According to HSE06 hybrid DFT, a (010) slab of GaAl$_{2}$B$_{2}$N$_{5}$ (Imm2) (7.1 Å thick film) has a calculated energy gap of 2.8 eV.

According to HSE06 hybrid DFT, a (010) slab of YRh$_{2}$Bi$_{2}$ (Pmmn) (7.1 Å thick film) has an average DOS within approximately ±0.2 eV of the Fermi level of 0.512 states/eV per atom.

According to DFT-LDA, a neutral Pd vacancy in Pd$_{2}$NiTe$_{6}$ (P-31m) (pure-element reservoirs, 27-atom supercell) (remark: doubtful: it includes the strain energy of another functional's geometry) has a defect formation energy of 1.7 eV.

According to TM, a Zn substitutional on Cd in CdHg$_{2}$STe$_{2}$ (Cm) (1 out of 6) has a calculated gap between the highest occupied and lowest unoccupied levels of 0.060 eV.

According to GGA-PBEsol, a (001) slab of Y$_{2}$Hf$_{2}$N$_{3}$ (C2/m) (5.5 Å thick film) has a surface energy γ of 1.9 J/m^2.

According to GGA-PBEsol, KCl2F (P4/mmm) (remark: doubtful) has a hole effective mass (harmonic mean over directions) of 2.066 m0.

At the r2SCAN meta-GGA level, the (100) surface of CsNaSb (I4/mmm) (8.2 Å film) shows an average DOS within approximately ±0.2 eV of the Fermi level of 0.708 states/eV per atom.

According to PET-OMAD-S (machine-learned potential), a (100) slab of AuCu$_{8}$ (I4/mmm) (11.6 Å thick film) has a surface energy γ of 1.8 J/m^2.